First-principles data

RPA@r²SCAN gives AlPt2Mg (space group I4/mmm, tetragonal) a formation energy of -1.0 eV/atom. GGA-PBEsol gives TiHfZn2N4 (space group P2/m, monoclinic) a formation energy of -0.9 eV/atom. GGA-PBEsol gives ZnHg2CdTe4 (space group P3m1, trigonal) a formation energy of -0.2 eV/atom. GGA-PBEsol gives Ni2AlRu3 (space group P3m1, trigonal) a formation energy of -0.1 eV/atom. DFT-LDA gives VAs4 (space group C2/c, monoclinic) a formation energy of -0.1 eV/atom. HSE gives Ti2VHfN4 (space group I4/mmm, tetragonal) (remark: not the ground state; doubtful: it includes the strain energy of another functional's geometry) a formation energy of -1.6 eV/atom. r²SCAN predicts that La2Cu2Zn (space group Immm) has a formation energy of -0.2 eV/atom. HSE predicts that La6MnZnN2 (space group I4/mmm) (remark: doubtful) has a formation energy of -0.6 eV/atom. HSE gives NiRu3Si2 (space group P-4m2, tetragonal) a formation energy of -0.2 eV/atom. r²SCAN gives HgZnSe2 (space group Pmc21) a formation energy of -0.5 eV/atom. r²SCAN gives Pd4TiW (space group P4/mmm, tetragonal) a formation energy of -0.3 eV/atom. HSE gives Al2GaInLa (space group Cmcm, orthorhombic) a formation energy of -0.4 eV/atom. GGA-PBEsol gives InFe3 (space group Pm-3m, cubic) a formation energy of 0.2 eV/atom. r²SCAN predicts that ZnAu2GeTe4 (space group I-4, tetragonal) has a formation energy of -0.2 eV/atom. r²SCAN+D3(BJ) predicts that PbIn2Br6 (space group R3, rhombohedral) has a formation energy of -1.1 eV/atom. GGA-PBEsol gives Al3PdSr (space group I4mm, tetragonal) a formation energy of -0.5 eV/atom. SevenNet-0 (machine-learned potential) gives IrSbTe (space group P213, cubic) a formation energy of -0.4 eV/atom. GGA-PBEsol gives GaZn2PtBa (space group I4mm, tetragonal) a formation energy of -0.5 eV/atom. GGA-PBEsol gives Sc2SeTe (space group P63/mmc) a formation energy of -1.4 eV/atom. GGA-PBEsol gives NiAg2W (space group Pmmm, orthorhombic) a formation energy of 0.6 eV/atom. HSE gives ScGa2AlSb4 (space group C2/m) a formation energy of -0.2 eV/atom. DFT-LDA gives Ga4PSb3 (space group Cmmm, orthorhombic) a formation energy of 0.0 eV/atom. MS2 gives InIr2Ge (space group P4/mmm, tetragonal) (remark: doubtful: it includes the strain energy of another functional's geometry) a formation energy of -0.2 eV/atom. r²SCAN predicts that Na4Br3Cl (space group Amm2) has a formation energy of -1.8 eV/atom. AM05 predicts that Nb2Ta2AsSb3 (space group Pmm2, orthorhombic) (remark: doubtful: it includes the strain energy of another functional's geometry) has a formation energy of -0.2 eV/atom. r²SCAN+rVV10 predicts that BeCd3S2Se2 (space group R3m) (remark: doubtful: it includes the strain energy of another functional's geometry) has a formation energy of -0.8 eV/atom. PET-OMAD-S (machine-learned potential) predicts that AlInCu2S4 (space group I-42m, tetragonal) has a formation energy of -0.7 eV/atom. PET-OMAD-S (machine-learned potential) predicts that Zr2TiMgC (space group P4/mmm, tetragonal) has a formation energy of -0.4 eV/atom. GGA-PBEsol predicts that Na2KAt3 (space group P-3m1) has a formation energy of -1.3 eV/atom. PET-OMAD-S (machine-learned potential) gives Ru2GeSb (space group Pmc21) a formation energy of -0.1 eV/atom. GGA-PBEsol predicts that Bi2Ba2O5 (space group P4/mmm, tetragonal) has a formation energy of -1.9 eV/atom. N12 gives Y2AgCu (space group P4/mmm) a formation energy of -0.2 eV/atom.